Computed values

We ran HSE06 on a vacant Ge site near the interface between a SiO₂ layer and the underlying Si₀.₅Ge₀.₅(001) held at the in-plane lattice constant of Si (6.4 Å into the Si0.5Ge0.5 from interface 1, at a site bonded to 2 Ge + 2 Si) (remark: one site in one model; one charge is only metastable; a nearby site is lower; a lower state of another sort isn't counted; this method missed its lab check) and found that its transition level above valence band of Si0.5Ge0.5 (+1/0) is -0.37 eV, its transition level below conduction band of Si0.5Ge0.5 (+1/0) is 1.11 eV, its transition level above valence band of amorphous SiO2 (+1/0) is 3.60 eV, its transition level below conduction band of amorphous SiO2 (+1/0) is 3.87 eV, its transition level above valence band of Si0.5Ge0.5 (-2/-3) is 0.97 eV and its transition level below conduction band of Si0.5Ge0.5 (-2/-3) is -0.23 eV.